Calculated properties

monoclinic Sc2FeSi2 (C2/m, #12) by HSE12 → mean density of states in a window of roughly ±0.4 eV centred on EF 0.334 states/eV per atom